Simulation summary

| Compound | Space group | Functional | Heat of formation [eV/atom] |
|---|---|---|---|
| γ-Li₃PS₄ | - | r2SCAN | -1.08 |
| ScB₂C₂ | Pbam, #55 | r2SCAN | -0.54 |